Simulation summary

crystal; symmetry; system; theory; surface energy σ [J/m^2]
CeTiGe; P4/nmm; (100) surface, 10.0 Å thick film; CHGNet 0.3.0 (machine-learned potential); 1.04